Simulation summary

formula & system & theory & remark & bond length Ni-H [Å] & shortest bond length Ni-Al [Å] & longest bond length Ni-Al [Å] & shortest bond length Ni-Ni [Å] & longest bond length Ni-Ni [Å] & bond length Ni-Si (to the adsorbate) [Å] \\
\hline
NiAl(110) (clean surface) & surface Ni atom (bonded to H, 6 Al and 4 Ni, and to Si of the adsorbate; level with the adsorbate-free surface's top heavy atom; one of 2 alike) beside intact adsorbed Si2H6, areal coverage of 1.08 per square nanometer & r²SCAN+rVV10 & partly dissociated, with a bond stretched by over 18% & 1.56 & 2.50 & 2.56 & 2.85 & 2.92 & 2.32 \\